Computed values

- Pt2Rh3Nb3 (Pmmm, orthorhombic): r2SCAN meta-GGA mean Bader basin volume V_Bader of Nb 12.8 Å³, mean Bader basin volume V_Bader of Rh 15.7 Å³, mean Bader basin volume V_Bader of Pt 18.6 Å³
- BaZnC2O6 (R-3, rhombohedral): r2SCAN meta-GGA 15 component of the elastic stiffness tensor in Voigt notation -8.8 GPa